Simulation summary

Compound & Theory & Remark & Upper-limit log10 k (k in s⁻¹) at 300 °C with 100 Pa of N$_{2}$ as bath gas \\
\hline
gas-phase reaction TiF3 → TiF2 + F & a collision-limit estimate on ωB97M(2)//PBE0-D3(BJ) with Lindemann falloff & not checked against measurements & -41.8 \\